Simulation summary

## HoCoGa in Pnma
r²SCAN results
Drude plasma energy ħΩ_p: 2.37 eV
vF,rms: 2.51 ×10⁵ m/s
figure of merit ρ0λ: 23.9 ×10⁻¹⁶ Ω m²
plasma frequency along the direction where it is lowest: 1.82 eV
maximum plasma energy ħω_p: 2.84 eV
resistivity scaling figure of merit ρλ for the best axis: 17.5 ×10⁻¹⁶ Ω m²

## Hf₂CoRhBi₂ in Pm, no. 6
r²SCAN results
Hf 5d electron count per atom (filled states): 3.0
barycentre of the filled part of the Hf 5d band referenced to the valence band edge Ev: -2.31 eV
Co 3d electron count per atom (filled states): 8.1
barycentre of the filled part of the Co 3d band referenced to the valence band edge Ev: -1.46 eV
Rh 4d electron count per atom (filled states): 8.4
barycentre of the filled part of the Rh 4d band referenced to the valence band edge Ev: -2.88 eV

## Tl₄Ce₃MnSe₈ in R-3m, no. 166
r2SCAN+rVV10 results
NN Mn–Se separation: 2.81 angstrom
NN Ce–Se separation: 2.92 angstrom
NN Tl–Se separation: 3.26 angstrom

## C9H13NO4 in P21
r2SCAN+rVV10 results
calculated smallest valence-to-conduction band separation at the same k-point: 4.26 eV

## SrPtBi₂ in Cmcm, no. 63
r2SCAN+rVV10 results
mean Bader charge on strontium atoms: 1.44 e
mean Bader charge on platinum atoms: -1.09 e
mean Bader charge on bismuth atoms: -0.17 e

## Tl₂Ag₂HfSe₄ in C2/m, no. 12
r2SCAN+rVV10 results
enthalpy of formation: -0.71 eV/atom

## CaPd₆Al₁₂ in R-3m, no. 166
r²SCAN results
R(450 nm): 59 %
R(550 nm): 61 %
R(633 nm): 59 %
R(650 nm): 60 %

## La₂NiPd₃Sb₄ in P-4m2, no. 115
HSE06 results
calculated Eg (with SOC): 0.00 eV